First-principles data

[hybrid DFT (HSE06)] NbTaCo3Ir (space group R3m): calculated band gap = 0.0 eV